Calculated properties

1. oxygen interstitial (O_i) in amorphous InGaZnO4, at a site where it rests at charge 0 as a peroxide ion, with O bonded to Ga at 2.04 Å, Zn at 2.16 Å, In at 2.27 Å, and O bonded to Ga at 2.06 Å, Ga at 2.15 Å, In at 2.42 Å: HISS (remark: a learned potential made the glass; not checked against measurements, and a related check on crystals missed; a single hole may be bound too weakly; one site in one model; includes a lasting rearrangement of the glass; a lower form of another sort isn't counted) effective Hubbard correlation energy U of the defect -1.10 eV
2. the reaction Hf(NH3)I* → HfI* + NH3* on Hf/N-terminated HfN(100): harmonic transition-state theory on RPBE//rev-vdW-DF2 (remark: the saddle is mainly another motion than the bond's breaking) log10 of the forward rate coefficient in s⁻¹ at 200 °C 5.7, log10 of the forward rate coefficient in s⁻¹ at 300 °C 6.7, log10 of the forward rate coefficient in s⁻¹ at 400 °C 7.5, log10 of the reverse reaction rate per site in s⁻¹ at unit coverages and 300 °C 9.5
3. reactant-side complex (gas-phase protolysis, MoI4 + HCOOH → Mo(HCOO)I3 + HI), total spin 1: ωB97X-D3(BJ) r_Mo–I (bond cleaved in the reaction) 2.59 Å, Mayer bond order of the reaction's scissile Mo–I bond 1.10, r_H–O (bond cleaved in the reaction) 0.98 Å, Mayer bond order of the reaction's scissile H–O bond 0.89, molybdenum–oxygen distance for the bond that the reaction forms 2.27 Å, Mayer bond order for the molybdenum–oxygen bond established in the course of the reaction 0.26
4. zinc-blende ZnS in F-43m, S antisite on the Zn site (S_Zn), charge +2, Cs symmetry, local vibrational mode: the highest of 3 found about its light atoms, mainly a stretch of S-S: r²SCAN (remark: the structure may be metastable in r2SCAN; the ground state's spin is unsure; the defect has a further local mode, which wasn't calculated) vibrational frequency in the harmonic approximation 532 1/cm, harmonic vibrational frequency (64-site supercell, single k-point) 532 1/cm, harmonic vibrational wavenumber after ³²S → ³⁴S isotopic substitution at the S atom of the defect 524 1/cm, harmonic wavenumber (³⁴S in place of ³²S at an S 1.98 Å from the defect's S) 524 cm-1
5. 4H-carborundum in P6_3mc, complex formed by a P substitutional on Si and interstitial F (P_Si–F_i), 4H polytype, charge 0, Cs symmetry, atom: the defect's F, with 3 Si and 6 C as neighbours: r²SCAN (remark: further local modes may be missing) Einstein frequency along the stiffest axis (all other atoms fixed) 489 1/cm, second-highest vibrational wavenumber from the single-atom partial Hessian (all other atoms frozen) 479 1/cm, Einstein-oscillator wavenumber ν̃_E for one atom vibrating along its axis of smallest force constant in an otherwise rigid lattice 465 1/cm
6. the aqueous oxidation of the Si-Sn bond of SiH3-SnH3 (a cluster model of SiGeSn) by peracetic acid, 3 further explicit waters, etchant at 1 mol/L, multistep oxidation: ωB97M-V/SMD//B3LYP-D4 (remark: this method missed its lab check; no saddle was found, so a constrained structure stands in for it) electronic energy of the Si–O bond-forming first transition state with respect to the separated reactants 40.3 kJ/mol
7. amorphous GaZnO_x (Ga/Zn = 2/1), Ga atom (neighbours O at 1.85, 1.86 and 1.91 Å; H at 1.54 Å; nearest metal Zn at 3.04 Å; 1.54 Å from the defect) at interstitial H (charge -1; as H on metal; nearest metals Ga at 1.5 Å, Zn at 2.2 Å, Ga at 2.7 Å, Ga at 3.2 Å and Zn at 3.7 Å): HSE06 ΔSCF on r2SCAN geometries (remark: not checked against measurements; a learned potential made the glass; usually not the lowest form at this charge; without the cell's charged background, about 0.2 eV higher per unit of positive charge) ΔBE(Ga 2p) relative to the Ga mean in the defect-free film 0.22 eV
8. zinc-blende GaP in F-43m, Ir on Ga's site, net spin 3 μB at charge -1 and 2 μB at charge -2: r²SCAN (remark: the spin is unsure; such values missed their lab check) energy released on relaxing charge state -1 from the equilibrium geometry of charge state -2 to its own 0.19 eV, Huang–Rhys factor for lattice relaxation after the charge-state change -2 → -1, evaluated in charge state -1 12, ħω_eff, charge state q = -1, along the -1/-2 configuration coordinate 15 meV, energy released on relaxing charge state -2 from the equilibrium geometry of charge state -1 to its own 0.18 eV, Huang–Rhys factor for lattice relaxation after the charge-state change -1 → -2, evaluated in charge state -2 11, ħω_eff, charge state q = -2, along the -1/-2 configuration coordinate 15 meV
9. cubic ordered AlSb0.75As0.25 in P-43m, Rh substitutional on Al (Rh_Al), ordered alloy: r2SCAN+rVV10 QTAIM charge of the Rh atom with the defect in the +1 charge state -0.30 e
10. fluorine migration along a Σ5 [001](210) symmetric tilt grain boundary of bcc-Mo: GGA-PBEsol (remark: the same calculation in r2SCAN missed its lab check) [001] diffusion activation energy, migration plus any defect formation 0.53 eV, [1-20] diffusion activation energy, migration plus any defect formation 1.79 eV, change in diffusion activation energy from bulk to boundary (direction of lowest activation energy) -0.12 eV, Q_gb,min − Q_bulk + E_seg -2.64 eV
11. galena (PbS) in Fm-3m, interstitial C: DD-RSH-CAM (remark: a lower state may be missing; spin-orbit coupling matters here, and is left out; a charge may not be stable; this method missed its lab check) (3+/4+) CTL above the VBM 0.15 eV, (3+/4+) CTL below the CBM 0.44 eV, (0/3+) CTL above the VBM 0.20 eV, (0/3+) CTL below the CBM 0.39 eV, acceptor ionization energy (-/0) 0.53 eV, (-/0) CTL below the CBM 0.06 eV
12. aqueous reaction of water with the SiGe model cluster Si(GeH3)(SiH3)(OH)-GeH3 that breaks the Si–Ge bond, direct mechanism in pure water, no adduct, 3 extra explicit H2O: B3LYP-D4/C-PCM (remark: this method missed its lab check; ωB97M-V's barriers for Ge and SiGe are far above those from measured etch rates) free energy difference at 25 °C between the two points that fix the ωB97M-V barrier (upper minus lower) 99.7 kJ/mol